[ωB97M(2) with measured sublimation enthalpies] reaction 3 WOF4(g) + 3/2 CH3CH2I(g) → W(s) + 2 WF6(g) + 3 CO(g) + 3 H2(g) + 3/2 HI(g) (remark: the same calculation in ωB97M-V missed its lab check): reaction enthalpy at 298 K = 5.90 eV
[ωB97M-V with measured sublimation enthalpies] the reaction Mo(CH2CHCHCH2)3(g) + 3 H2(g) → Mo(s) + 6 C2H4(g) (remark: this method missed its lab check): reaction enthalpy at 298 K = -1.06 eV
[ωB97M(2) with measured sublimation enthalpies and rev-vdW-DF2's formation energy of the solid] reaction 5 Ti(CH3CH(CH3)O)4(g) + 3/2 Si3H8(g) → Ti5Si3(s) + 20 CH3C(CH3)O(g) + 13 H2(g) + 3/2 SiH4(g) (remark: the same calculation in ωB97M-V missed its lab check): reaction enthalpy at 298 K = 24.92 eV
[ωB97M-V with measured sublimation enthalpies] reaction Ir(CH2CHCHCH2)Cp(g) + 2/11 (CH3)3CNH2(g) → Ir(s) + CpH(g) + 25/22 CH2CHCHCH2(g) + 2/11 HCN(g) (remark: this method missed its lab check): reaction enthalpy at 298 K = 0.43 eV
[CCSD(T) with measured sublimation enthalpies] deposition of solid Ni from gaseous Ni(CH2CHCH2)2 and H2O2 by Ni(CH2CHCH2)2 + 12 H2O2 → Ni + 6 CO2 + 5 H2 + 12 H2O, with all other species gaseous: reaction enthalpy at 298 K = -39.48 eV